Compound & Case & Functional & Remark & Result \\
\hline
baddeleyite-type HfO$_2$ & Mg$_{Hf}$-Sc$_{Hf}$ complex, charge 0, spin 1/2, about C1 symmetry, nucleus: Hf with 7 O at 2.03 to 2.30 Å, 2.3 Å from the atom with the most spin & r2SCAN on HSE06 geometries & the isotropic part lacks core polarization & A$_{iso}$(¹⁷⁷Hf) -6.29 MHz; ¹⁷⁷Hf anisotropic hyperfine parameter b (A∥ = a + 2b) 0.66 MHz \\
low quartz (SiO$_2$) & point defect B$_{i}$, spin magnetic moments of 0 and 1 μB in charge states -1 and -2, respectively, metastable in charge state -2 & HISS + one-dimensional multiphonon theory with HSE06 coupling & the repulsion is overstated; such values missed their lab check badly, and real capture can be far faster & electron capture cross section by direct multiphonon emission at room temperature for the defect in charge state -1 2.4e-22 cm² \\